DFT results

Compound	Space group	System	Functional	Remark	Result
AlTiIrNb	F$\bar{4}$3m, No. 216	-	LDA (VWN)	not the ground state	computed energy gap 0.00 eV
Ca4Mn4Sn3Ge	I4mm	on the lattice of Sr4Mn4Sn3Ge	DFT-LDA	-	net magnetic moment μ 1.17 μB/atom
Sc$_2$MgSe$_2$Te$_2$	P1, No. 1	-	r2SCAN meta-GGA	-	volume per atom 33.4 Å³/atom
B$_3$N$_2$As	P3m1, No. 156	-	MACE-MPA-0 (machine-learned potential)	without LO-TO splitting	top zone-centre optical mode 1072 1/cm